DFT results

barium bismuth sulfide (Ba₄Bi₂S) (C2/m), (100) facet, film 12.3 angstroms in thickness | PBEsol | ionization energy 2.32 eV
gallium aluminum antimonide (GaAlSb₂) (Pmn2₁), (100) facet, film 17.3 angstroms in thickness | r²SCAN | ionization energy 4.86 eV
GeHgSb₂ (I4̄2d), (110) facet, film 4.5 angstroms in thickness | LDA | ionization energy 4.83 eV
Ga₂SeTe (Pnma), 2D form, number of layers: 2 | HISS+SOC | ionization energy 5.81 eV